Crystal	Space group	Case	Method	Remark	Result
In DB (neighbors: 2 P, 1 O) near the HfO2/InP(001) interface (In-terminated InP)	-	0.9 Å into the InP from interface 2, the lower cation-terminated (001) face of InP against HfO2, total charge +1, reaction: In-H + H on an anion → bare In + H2	r²SCAN	one path at one site in one model; not checked against measurements	activation energy for the reverse reaction, E_a,r 0.79 eV
Si(100)-(2×1), with one H on each dimer atom	-	band of the antisymmetric C-H stretch of CH2 bonded to C and Si (mixed with the antisymmetric C-H stretch of CH2 bonded to two C; one mode per cell) at the reacting site after the step Si-H* + Si(nPr)Cl3 → Si-Si(nPr)Cl2* + HCl, 1.2 nm² cell	rev-vdW-DF2	not checked against measurements; the product may have lower forms	IR intensity per cell with the field normal to the surface 2.1 km/mol
amorphous Si3N4 with 4.3 NH2 and 4.3 NH per nm²	-	etch step (*N)2(*NH)Si(NH2) + HF(g) → (*N)2SiF(NH2)···*NH2 (HF adding across the Si-N back bond (to *NH)), at the Si that starts bonded to N at 1.71, N at 1.71, N at 1.81 and N at 1.85 Å, 1.16 nm² cell	RPBE//r2SCAN+rVV10	r2SCAN+rVV10 missed its lab check on barriers; a lower path may exist; its edge-sharing tetrahedra may be unusually reactive; one patch of a glass that a learned potential made; one site of one small amorphous model; the surface is metastable, as it has a lower form	activation energy from the adsorbed state 1.64 eV; ΔE‡ measured from the separated reactants 1.08 eV
isolated neutral Kr–Sb atom pair	-	lowest electronic state found, classical scattering by the repulsive part of the potential, by centre-of-mass energy	scalar-relativistic CCSD(T)	not checked against measurements	momentum-transfer cross section at 100 eV 5.39 Å²; momentum-transfer cross section at 300 eV 3.29 Å²; momentum-transfer cross section at 1000 eV 1.81 Å²; momentum-transfer cross section at 3000 eV 0.945 Å²
monoclinic InGaZnO4	P2/m, no. 10	V_O–Li_Zn complex, Ga and Zn ordered in rows, charge 0, spin 1/2, on the O site with 3 In and 1 Zn at a mean 2.12 Å, about Cs symmetry, nucleus: In with 5 O at 2.13 to 2.21 Å, 3.38 Å from the atom with the most spin, mean of 2 alike	r2SCAN on HSE06 geometries	this charge is never the stable one; the isotropic part lacks core polarization	¹¹⁵In isotropic hyperfine constant 946 MHz; b(¹¹⁵In) (A∥ = a + 2b) 26.3 MHz
reaction cyclo[CH(SiCl)CHCHCHCH]* → cyclo[CH(Si)CHCHCHCH]* + Cl* on Si/Ti-terminated C54-TiSi2(131) (axes a < b < c)	-	-	optB88-vdW//rev-vdW-DF2	the same calculation in rev-vdW-DF2 missed its lab check; the barrier may be too low, as DFT didn't follow the whole path	E_a from the adsorbed reactant 0.39 eV
α-cristobalite SiO2(101) with 4.9 single silanols per nm²	-	etch step (*NH)2(*O)SiF + H2O(g) → (*NH)(*O)SiF(OH) + *NH2 (H2O breaking the Si-N back bond; NH in place of two of the site's O neighbours), 1.63 nm² cell	transition-state theory on ωB97M-V//r2SCAN+rVV10	r2SCAN+rVV10 missed its lab check on barriers	log10 of the rate per vacant site in s⁻¹ for barrier crossing from the gas phase, 1 Torr and 25 °C -13.3; log10 of the rate per vacant site in s⁻¹ for barrier crossing from the gas phase, 1 Torr and 250 °C -6.9; log10 of the rate per vacant site in s⁻¹ for barrier crossing from the gas phase, 1 Torr and 600 °C -3.4; common logarithm of the elementary-step rate constant in s⁻¹ at 25 °C, referenced to the adsorbed state -11.5; common logarithm of the elementary-step rate constant in s⁻¹ at 250 °C, referenced to the adsorbed state -1.4; common logarithm of the elementary-step rate constant in s⁻¹ at 600 °C, referenced to the adsorbed state 4.0
H-covered GaP(001)-2×2	-	reaction GaCH3(g) + H* → GaH(CH3)* (insertion in a surface bond) at a surface P atom, one H on each dimer, 1.18 nm² cell	r2SCAN+rVV10	not checked against measurements	activation energy from the adsorbed state 0.53 eV; apparent barrier referenced to separated reactants -0.36 eV; backward reaction barrier 1.45 eV
single-layer MoS2	-	one impact of a neutral 25 eV Xe atom, incident along the normal, on a line that passes 1.44 Å from S at the top and 1.89 Å from S at the top, slab at 0 K, depths below the host's highest atom, negative above it	r2SCAN molecular dynamics	one trajectory, not a mean	distance from the projectile to the nearest atom at 1.3 fs 4.08 angstrom; distance from the projectile to the nearest atom at 11.6 fs 3.51 angstrom; distance from the projectile to the nearest atom at 22.3 fs 2.94 angstrom; distance from the projectile to the nearest atom at 33.4 fs 2.46 angstrom; distance from the projectile to the nearest atom at 45.7 fs 2.23 angstrom; distance from the projectile to the nearest atom at 48.5 fs 2.23 angstrom
beta-SiC	-	V_Si–V_C complex, 3C polytype, charge -1, spin 1/2, about Cs symmetry, nucleus: Si with 4 C at 1.88 to 1.89 Å, 4.62 Å from the atom with the most spin	r2SCAN on HSE06 geometries	-	spin-up minus spin-down electron count in the atom's Voronoi cell 0.005 electrons
borosilicate glass with a 4:15 molar ratio of boron to silicon (model composition Si30B8O72)	-	reaction B-O + H2O → B-OH + H-O of one molecule with one B-O bond, at one 1.37 Å bond picked for a low product, with the attacked B bonded to 3 O, and the leaving O to 2 B at an angle of 130° to the bond	r2SCAN on r2SCAN+rVV10 geometries	not checked against measurements; the glass is a bond-switching model	E(pre-reaction complex) − E(empty glass) − E(free molecule) -0.32 eV
bare (101)-oriented anatase TiO2 substrate	-	ordered monolayer of the carboxylic acid C19H38O2 (R-COOH → RCOO* + H*, R = octadecyl, H* on a surface anion), 3.45 molecules per nm², 2 per cell	rev-vdW-DF2	this kind of calculation missed its lab check; such changes were mostly too negative	surface-dipole contribution to the work function change on coating (vacuum-level step, no band bending) -1.15 eV
non-crystalline HfO2 confined between the (001) faces of two TaN electrodes	-	Hf atom (bonded to 7 O at 2.17 to 2.32 Å and 1 N at 2.39 Å; 2.7 Å into the amorphous HfO2 from the electrode's outer plane) in a stack	PBEsol ΔSCF on r2SCAN geometries	atoms' shifts narrowly missed their lab check; one small model of the interface; the oxide's binding energies are probably too high	Hf 4f core-level shift relative to the free HfF4 molecule (solid BE from E_F, molecular BE from E_vac) -8.62 eV
gas-phase electron-impact dissociative ionization e + BH(AsH3) → BH⁺ + AsH3 + 2e	-	-	r2SCAN-D4//ωB97X-D3(BJ)	not checked against measurements; a ground state's spin is unsure; a species has a lower, rearranged form; the neutral has a lower form	reaction threshold energy from thermochemistry at 0 K 10.40 eV
gaseous AlHCl2	-	name: dichlorohydridoaluminium	CCSD(T)//ωB97X-D3(BJ)	not checked against measurements	AEA 0.93 eV; vertical detachment energy of the anion 2.03 eV
Hf0.5Zr0.5O2 (Pca2₁)	-	(111) film at +1% biaxial strain, one quasi-random Hf16Zr16O64 cell, single domain, axis 1 the long one and 3 along the polarization as counted from fluorite	r2SCAN+rVV10	not checked against measurements	effective d33 of a film clamped by its substrate, along the film normal -1.79 pm/V